Task: estimate the DFT-r2SCAN result for a single interstitial Mg atom in a-Ta₂N (inserted into the largest voids, then relaxed, average over sites) (remark: this method missed its lab check; a learned potential made the glass; the glass settled further at some sites; single hops understate the barrier to diffusion).
Answer: barrier of the easiest single hop 2.15 eV and solution energy at the easiest hop's saddle (against bulk Mg) 2.80 eV

Q: What does ωB97M-V//ωB97X-D3(BJ) give for the gas-phase dissociation ZnCl2(NMe3) → ZnCl2 + NMe3 (remark: not checked against measurements)?
A: The bond dissociation energy at 0 K is 1.06 eV.

Task: estimate the rev-vdW-DF2 result for the bond-breaking step that turns adsorbed CH₃NHCH₂CH₂ into adsorbed CH₃NHCH₂CH plus hydrogen adatom on Ni/Si-terminated NiSi(111).
Answer: C-H distance in the transition state (breaking bond) 1.67 Å, magnitude of the transition state's imaginary frequency (rigid slab) 801 cm-1, net Bader charge on the adsorbate in the transition state -1.06 e and zero-point correction to the forward barrier -0.17 eV

Task: estimate the rev-vdW-DF2 result for NH₂ on the (0001) surface of ruthenium precovered with 2.0 CH₂CHCHCH₂ species per nm² (1.02 nm² surface supercell).
Answer: net Bader charge on the adsorbate -0.37 e, work function change on adsorption -0.23 eV and highest harmonic wavenumber of the adsorbate 3400 cm-1

Task: estimate the BEEF-vdW on rev-vdW-DF2 geometries result for an ordered monolayer of the carboxylic acid C3H6O2 (R-COOH → RCOO* + ½ H2, R = ethyl) on clean (100) facet of TiN (remark: not checked against measurements; a small difference, which magnifies errors).
Answer: reaction energy per added molecule (on going from 3.20 to 3.74 per nm², negative if favourable) -2.2 eV and reaction energy per added molecule (on going from 3.74 to 4.48 per nm², negative if favourable) -2.2 eV

Task: estimate the r2SCAN+rVV10 result for the reaction Si-O + H2 → Si-H + H-O of one molecule with one Si-O bond in organosilicate glass (SiCOH) with CH2 as a quarter of its bridges (modelled as Si32C16O48H32) (at one 1.63 Å bond picked for a low transition state, with the attacked Si bonded to 3 O and 1 C, and the leaving O to 2 Si at an angle of 138° to the bond) (remark: this method missed its lab check on reaction energies; the glass is a bond-switching model).
Answer: free energy of reaction (each gas at 1 bar, 25 °C) 1.63 eV, free energy of reaction (each gas at 1 bar, 400 °C) 2.09 eV and free energy of reaction (each gas at 1 bar, 900 °C) 2.71 eV

Q: What does CCSD(T)//ωB97X-D3(BJ) give for the gas-phase dissociative electron attachment e⁻ + AlMe2(CF3) → AlMe2⁻ + CF3 (remark: not checked against measurements)?
A: The thermochemical threshold energy at 0 K is 2.61 eV.

Task: estimate the DD-r2SCAN result for B on C's site next to a vacancy of C in 4H-SiC (space group P63mc) (in its lowest form at each charge) (remark: not checked against measurements).
Answer: lowest principal value of the elastic dipole (positive if it expands the crystal) (charge -1, Fermi level at the valence band top) -10.4 eV, middle principal value of the elastic dipole (positive if it expands the crystal) (charge -1, Fermi level at the valence band top) -0.1 eV and highest principal value of the elastic dipole (positive if it expands the crystal) (charge -1, Fermi level at the valence band top) 23.2 eV

Task: estimate the DFT-r2SCAN result for C in an interstitial site at the commensurate Al₃Sc(111)/TaN(0001) interface, TaN in the WC-type structure with N termination (areal solute density 1/0.87 nm⁻², commensurate 1:4 surface cells, θ = 0°, ε(TaN) = -1.6%, -1.6%) (remark: this method missed its lab check; an idealized interface, with no sites tried inside the TaN; the conductor would break within itself first; the fracture surfaces are metastable).
Answer: Rice-Wang change in the work of separation per solute atom (negative if embrittling) (solute on the TaN fracture surface) -0.29 eV and change in the work of separation per area (solute on the TaN fracture surface) -0.05 J/m²

Task: estimate the scalar-relativistic PBE0 result for an isolated Cl⁰–Hf⁰ atom pair (pair energy minus the sum of the isolated-atom energies, lowest state found) (remark: not checked against measurements).
Answer: interaction energy (0.7 Å apart) 533.6 eV, interaction energy (0.8 Å apart) 328.1 eV and interaction energy (0.9 Å apart) 204.6 eV

Q: What does rev-vdW-DF2//r2SCAN+rVV10 give for the reaction O-H* + Ru(EtCp)2 → O-Ru(EtCp)* + EtCpH (Ru(EtCp)2 = bis(ethylcyclopentadienyl)ruthenium) at a full inhibitor layer of (dimethylamino)trimethylsilane (bound by SiMe3(NMe2) + H* → SiC3H9* + C2H7N; 2.5 per nm²) on amorphous HfO2 with 6.7 OH per nm² (1.19 nm² cell) (remark: not checked against measurements; an unconfirmed saddle; one patch of a glass that a learned potential made)?
A: The transition-state energy (relative to the separated reactants) is 2.46 eV, the activation barrier (from the adsorbed state) is 3.23 eV and the shift of the transition-state energy by the inhibitor (inhibited less uninhibited surface, each at its best site) is 1.64 eV.

Q: What does r2SCAN+rVV10//rev-vdW-DF2 give for the reaction TiI3* → TiI2* + I* on Si/Ti-terminated Ti5Si3(0001) (remark: the same calculation in rev-vdW-DF2 missed its lab check; run without spin, with rev-vdW-DF2's change with spin added; the saddle is mainly another motion than the bond's breaking)?
A: The activation barrier from the adsorbed reactant is 0.05 eV.